Calculated properties

When the gas-phase dissociative ionization e⁻ + CoCp(CO)2 → CoCp(CO) + CO⁺ + 2 e⁻ is calculated with CCSD(T)//ωB97X-D3(BJ) (remark: not checked against measurements; some of this molecule's thresholds have a large triples correction), the thermochemical threshold energy at 0 K is 15.91 eV.

When the TiFCl2⁺ + F + 2e⁻ channel in electron ionization of gaseous TiF2Cl2 is calculated with ωB97M-V//ωB97X-D3(BJ) (remark: not checked against measurements), the thermochemical threshold energy at 0 K is 14.62 eV.

We ran PBE0-D3(BJ)//ωB97X-D3(BJ) on the electron-attachment-induced fragmentation of vapor-phase PH2Br into PHBr⁻ and neutral H (remark: not checked against measurements) and found that its thermochemical threshold energy at 0 K is 1.66 eV.

We ran r2SCAN-D4//ωB97X-D3(BJ) on the gas-phase dissociative ionization e⁻ + WMe → W⁺ + CH3 + 2 e⁻ (remark: not checked against measurements) and found that its thermochemical threshold energy at 0 K is 10.46 eV.

When dissociative electron capture by gaseous AlH(PH3) to give Al(PH3) + H⁻ is calculated with CCSD(T)//ωB97X-D3(BJ) (remark: not checked against measurements), the thermochemical threshold energy at 0 K is 2.29 eV.

We ran PBE0-D3(BJ)//ωB97X-D3(BJ) on the gas-phase dissociative electron attachment e⁻ + OSiMe3 → Si(O)Me2 + CH3⁻ (parent molecule: trimethylsiloxyl radical) (remark: not checked against measurements) and found that its thermochemical threshold energy at 0 K is 1.27 eV.

We ran B2GP-PLYP-D3(BJ)//ωB97X-D3(BJ) on H⁺ fragment ion production via e⁻ + IrHF3 → IrF3 + H⁺ + 2e⁻ in the gas phase (remark: not checked against measurements) and found that its thermochemical threshold energy at 0 K is 16.03 eV.

When the OH⁻ + Lu(OH) fragmentation channel in DEA to gaseous Lu(OH)2 is calculated with B2GP-PLYP-D3(BJ)//ωB97X-D3(BJ) (remark: not checked against measurements), the thermochemical threshold energy at 0 K is 2.74 eV.

When the gas-phase dissociative electron attachment e⁻ + B(CH2SiMe3)Cl2 → B(CH2SiMe3)Cl⁻ + Cl is calculated with PBE0-D3(BJ)//ωB97X-D3(BJ) (remark: not checked against measurements), the thermochemical threshold energy at 0 K is 4.68 eV.

We ran CCSD(T)//ωB97X-D3(BJ) on the electron-induced cleavage of a free InCl(PH3) molecule into neutral InCl, the PH3⁺ fragment ion and 2 outgoing electrons (remark: not checked against measurements) and found that its thermochemical threshold energy at 0 K is 9.97 eV.

When the gas-phase dissociative ionization e⁻ + AlH3(NEtMe2) → AlH3 + NEtMe2⁺ + 2 e⁻ is calculated with PBE0-D3(BJ)//ωB97X-D3(BJ) (remark: not checked against measurements), the thermochemical threshold energy at 0 K is 8.78 eV.

We ran r2SCAN-D4//ωB97X-D3(BJ) on the gas-phase ion-pair formation e⁻ + GeH(OH)2 → Ge(OH)2⁺ + H⁻ + e⁻ (remark: not checked against measurements) and found that its thermochemical threshold energy at 0 K is 10.04 eV.

When the CrO⁺ + F + 2e⁻ channel in electron ionization of gaseous CrOF is calculated with CCSD(T)//ωB97X-D3(BJ) (remark: not checked against measurements; some of this molecule's thresholds have a large triples correction; spin-contaminated), the thermochemical threshold energy at 0 K is 13.95 eV.

When the gas-phase dissociative electron attachment e⁻ + MoCl(NMe2) → Mo(NMe2)⁻ + Cl is calculated with r2SCAN-D4//ωB97X-D3(BJ) (remark: not checked against measurements), the thermochemical threshold energy at 0 K is 4.21 eV.

When the gas-phase dissociative ionization e⁻ + SiMe(NH2) → Si(NH2)⁺ + CH3 + 2 e⁻ is calculated with B2GP-PLYP-D3(BJ)//ωB97X-D3(BJ) (remark: not checked against measurements), the thermochemical threshold energy at 0 K is 9.81 eV.

When the gas-phase dissociative ionization e⁻ + SiH2(NHMe2) → SiH(NHMe2)⁺ + H + 2 e⁻ is calculated with B2GP-PLYP-D3(BJ)//ωB97X-D3(BJ) (remark: not checked against measurements), the thermochemical threshold energy at 0 K is 9.22 eV.

When the gas-phase dissociative ionization e⁻ + TaEt → Ta + C2H5⁺ + 2 e⁻ is calculated with CCSD(T)//ωB97X-D3(BJ) (remark: not checked against measurements; an atom's spin-orbit lowering may be too small), the thermochemical threshold energy at 0 K is 10.37 eV.

We ran ωB97M-V//ωB97X-D3(BJ) on NH2⁻ formation from gaseous TaF3(NH2) by electron-induced ion-pair dissociation, leaving TaF3⁺ (remark: not checked against measurements) and found that its thermochemical threshold energy at 0 K is 11.28 eV.

When the gas-phase dissociative ionization e⁻ + SnH3Me → SnH3⁺ + CH3 + 2 e⁻ is calculated with B2GP-PLYP-D3(BJ)//ωB97X-D3(BJ) (remark: not checked against measurements), the thermochemical threshold energy at 0 K is 10.44 eV.

We ran ωB97M-V//ωB97X-D3(BJ) on the gas-phase dissociative electron attachment e⁻ + Co(CO)2(NO)(CNMe) → Co(CO)2(NO)⁻ + CNMe (CNMe: methyl isocyanide) (remark: not checked against measurements; spin-contaminated) and found that its thermochemical threshold energy at 0 K is -0.16 eV.

We ran PBE0-D3(BJ)//ωB97X-D3(BJ) on CN⁻ formation from gaseous CF3CN by electron-induced ion-pair dissociation, leaving CF3⁺ (parent molecule: trifluoroacetonitrile) (remark: not checked against measurements) and found that its thermochemical threshold energy at 0 K is 10.05 eV.

When the electron-induced breakup of a free Ir(C2H4) molecule into atomic iridium, the C2H4⁺ cation and 2 outgoing electrons is calculated with B2GP-PLYP-D3(BJ)//ωB97X-D3(BJ) (remark: not checked against measurements; includes a large, rough spin-orbit shift), the thermochemical threshold energy at 0 K is 12.44 eV.

When the gas-phase dissociative electron attachment e⁻ + CH3CF3 → CH3CF2 + F⁻ (parent molecule: 1,1,1-trifluoroethane) is calculated with PBE0-D3(BJ)//ωB97X-D3(BJ) (remark: not checked against measurements), the thermochemical threshold energy at 0 K is 2.05 eV.

We ran PBE0-D3(BJ)//ωB97X-D3(BJ) on O⁺ fragment ion production via e⁻ + IrO2I → IrOI + O⁺ + 2e⁻ in the gas phase (remark: not checked against measurements; includes a large, rough spin-orbit shift; a ground state's spin is unsure) and found that its thermochemical threshold energy at 0 K is 18.92 eV.

We ran ωB97M-V//ωB97X-D3(BJ) on the gas-phase dissociative electron attachment e⁻ + GaMe2(NHMe) → GaMe2⁻ + NHMe (remark: not checked against measurements) and found that its thermochemical threshold energy at 0 K is 2.68 eV.

We ran CCSD(T)//ωB97X-D3(BJ) on the gas-phase dissociative ionization e⁻ + AsHBr → AsBr + H⁺ + 2 e⁻ (remark: not checked against measurements) and found that its thermochemical threshold energy at 0 K is 16.33 eV.

When the gas-phase dissociative ionization e⁻ + TaCl(OEt) → Ta(OEt)⁺ + Cl + 2 e⁻ is calculated with CCSD(T)//ωB97X-D3(BJ) (remark: not checked against measurements; a ground state's spin is unsure), the thermochemical threshold energy at 0 K is 11.87 eV.

When O⁺ fragment ion production via e⁻ + POCl3 → PCl3 + O⁺ + 2e⁻ in the gas phase is calculated with ωB97M-V//ωB97X-D3(BJ) (remark: not checked against measurements), the thermochemical threshold energy at 0 K is 18.96 eV.

We ran ωB97M-V//ωB97X-D3(BJ) on the gas-phase dissociative electron attachment e⁻ + SnH3(NCO) → SnH3 + NCO⁻ (remark: not checked against measurements) and found that its thermochemical threshold energy at 0 K is 0.38 eV.

We ran ωB97M-V//ωB97X-D3(BJ) on the gas-phase dissociative electron attachment e⁻ + SiCl3(StBu) → SiCl2(StBu) + Cl⁻ (remark: not checked against measurements) and found that its thermochemical threshold energy at 0 K is 1.10 eV.

When the gas-phase dissociative ionization e⁻ + BMe2Cl → BMeCl + CH3⁺ + 2 e⁻ is calculated with PBE0-D3(BJ)//ωB97X-D3(BJ) (remark: not checked against measurements), the thermochemical threshold energy at 0 K is 14.35 eV.

When the gas-phase dissociative ionization e⁻ + TiEt → Ti + C2H5⁺ + 2 e⁻ is calculated with CCSD(T)//ωB97X-D3(BJ) (remark: not checked against measurements; a ground state's spin is unsure), the thermochemical threshold energy at 0 K is 9.85 eV.